Al₇P₄Sb₃ in R3, -2% (11-20) biaxial strain by r2SCAN => m_e* 0.32 m_e
C₃H₃N₇S₃ in P-1 by r2SCAN+D3(BJ) (remark: doubtful) => m_e* 1.46 m_e
CH₃GeNO in Pnma, 6 GPa by r2SCAN+D3(BJ) => m_e* 0.65 m_e
Na3TeF in Pm-3m by LMBJ => m_e* 0.36 m_e
SiN (silicon mononitride) in Pnnm, 8 GPa by PBEsol => m_e* 0.55 m_e
gamma-selenium(IV) oxide, strained +3.6% in shear between [001] and [100] by r2SCAN+D3(BJ) (remark: doubtful: the differences between the cells may be largely numerical noise or rounding) => m_e* 0.89 m_e
C₄H₁₀N₂S₄ in P2₁/c, strained +1.5% in shear between [010] and [001] by r2SCAN+D3(BJ) => m_e* 1.31 m_e
PbSb2O6 in P-31m by LDA => m_e* 0.40 m_e
ScAuLiAl in F-43m by r2SCAN => m_e* 0.77 m_e
Li₂HfSSe₂ in C2/m by PBEsol (remark: doubtful) => m_e* 0.72 m_e
B₇As₃Sb₄ in R3, -1.2% (0001) biaxial strain by r2SCAN => m_e* 0.30 m_e
Sr₃SnH₂ in Cmcm by r2SCAN+rVV10 => m_e* 0.24 m_e